DFT results

Q: What does r2SCAN give for Ca2YMg9 in R-3m?
A: The interstitial electron count per f.u. is 2.90.

Q: What does r2SCAN give for CoBaN₃ in #63?
A: The electric field gradient V_zz at Ba is -0.90 ×10²¹ V/m², the (V_xx − V_yy)/V_zz at the Ba site is 0.43, the magnitude of e²qQ/h at the Ba site is 5.12 MHz, the highest ν_NQR(Ba) is 2.64 MHz, the electric field gradient V_zz at Co is -2.05 ×10²¹ V/m² and the (V_xx − V_yy)/V_zz at the Co site is 0.08.